First-principles data

DFT-PBEsol gives MgCdZn<sub>4</sub>Se<sub>4</sub>STe [P1] a formation energy of -0.71 eV/atom.
hybrid DFT (HSE06) predicts that RuNi3Si2 [P4mm] has a formation energy of -0.54 eV/atom.
r2SCAN+D3(BJ)+SOC predicts that ScBrI<sub>2</sub> [C2/m] has a formation energy of -1.79 eV/atom.
WC predicts that Ca<sub>2</sub>CdSbBi [Cmc2<sub>1</sub>] has a formation energy of -0.79 eV/atom.
DFT-PBEsol gives Ti<sub>2</sub>AuNi<sub>3</sub>Al<sub>2</sub> [P-4m2] a formation energy of -0.57 eV/atom.
DFT-PBEsol gives Al<sub>5</sub>Ni [P4/mmm] a formation energy of -0.21 eV/atom.
DFT-PBEsol gives Pd<sub>2</sub>Ni<sub>4</sub>ZnCd<sub>5</sub> [I4/mmm] a formation energy of -0.14 eV/atom.
optB88-vdW predicts that Cs<sub>2</sub>InGaSe<sub>4</sub> [C2] has a formation energy of -0.98 eV/atom.
PET-MAD-S 1.6 (machine-learned potential) predicts that In<sub>3</sub>PAsSb [Imm2] has a formation energy of -0.30 eV/atom.
BEEF-vdW predicts that Sn2SSe [I41/amd] has a formation energy of -0.46 eV/atom.
SevenNet-l3i5 (machine-learned potential) gives Na4OBrI [I4mm] a formation energy of -1.41 eV/atom.
vdW-DF3-opt1 predicts that CdHg<sub>3</sub>S<sub>3</sub>Te [R3m] has a formation energy of -0.25 eV/atom.
DFT (r2SCAN) gives LuAlWO<sub>6</sub> [P312] a formation energy of -3.05 eV/atom.
PET-OMAD-S (machine-learned potential) gives Pt2AgCu5 [I4/mmm] a formation energy of -0.06 eV/atom.
r2SCAN+SOC gives MgCdInBi [Pmmm] a formation energy of -0.01 eV/atom.
hybrid DFT (HSE06) predicts that CaMnS<sub>2</sub>O<sub>8</sub> [C2/m] has a formation energy of -2.00 eV/atom.
r2SCAN+D3(BJ) predicts that As<sub>4</sub>Se<sub>3</sub> [R-3m] has a formation energy of -0.07 eV/atom.
MACE-MPA-0 (machine-learned potential) gives Ba<sub>4</sub>Pt<sub>2</sub>ZnCuSb<sub>4</sub> [Imm2] a formation energy of -0.84 eV/atom.
DFT (r2SCAN) predicts that CuGaSe<sub>2</sub> [P-4m2] has a formation energy of -0.56 eV/atom. In experiments on CuGaSe2 (I-42d), the formation enthalpy is -316.6 kJ/mol, or -0.8203 eV/atom.
r2SCAN+D3(BJ)-ATM predicts that Zn<sub>2</sub>SnO<sub>4</sub> [I-42m] (remark: doubtful: it includes the strain energy of another functional's geometry) has a formation energy of -1.52 eV/atom.
PET-OMAD-S (machine-learned potential) predicts that AlIn<sub>3</sub>Te<sub>4</sub> [Pm-3m] has a formation energy of -0.26 eV/atom.
DFT (r2SCAN) gives Hg<sub>5</sub>Sn<sub>3</sub>Se<sub>8</sub> [R-3m] a formation energy of -0.26 eV/atom.
r2SCAN+rVV10 predicts that Cd<sub>3</sub>Mn<sub>3</sub>Se<sub>4</sub>Te<sub>2</sub> [P3m1] (remark: not the ground state) has a formation energy of -0.69 eV/atom.
hybrid DFT (HSE06) gives Y<sub>2</sub>CuAgSn [Amm2] a formation energy of -0.51 eV/atom.
DFT (LDA) gives YZn2Al3 [P6/mmm] a formation energy of -0.27 eV/atom.
PET-MAD-S 1.6 (machine-learned potential) predicts that BaSrCuGa [R3m] has a formation energy of -0.29 eV/atom.
OFR2 predicts that CaScTaIr2 [I-4m2] has a formation energy of -0.64 eV/atom.
MS-PBEl gives RuRh2In [Fm-3m] (remark: doubtful: it includes the strain energy of another functional's geometry) a formation energy of 0.12 eV/atom.
MACE-MPA-0 (machine-learned potential) gives YLuHgO<sub>2</sub> [I4mm] (remark: doubtful: it relaxed to a cell whose proportions differ from the given one's by over 8%) a formation energy of -2.61 eV/atom.
MACE-MPA-0 (machine-learned potential) gives Sr2Sc [I4/mmm] a formation energy of 0.27 eV/atom.
r2SCAN+SOC gives Mg2HfTiAg8 [Immm] (remark: doubtful: it includes the strain energy of another functional's geometry) a formation energy of -0.07 eV/atom.
hybrid DFT (HSE06) gives V<sub>4</sub>AuGa [Cmmm] a formation energy of -0.09 eV/atom.